When an O atom (bonded to 1 In, 1 Ga and 1 Zn; 2.92 Å from the defect) at an O vacancy (charge +2; the missing O was bonded to 2 In, 1 Ga and 1 Zn; nearest metals Zn at 2.2 Å, In at 2.5 Å, In at 2.6 Å, Ga at 3.0 Å and Ga at 3.3 Å) in amorphous InGaZnO4 of low density (5.53 g/cm³) is calculated with DFT-r2SCAN (remark: such values missed their lab check; a learned potential made the glass; includes a lasting rearrangement of the glass), the oxygen-17 quadrupolar coupling C_Q is 5.54 MHz and the quadrupolar asymmetry is 0.33.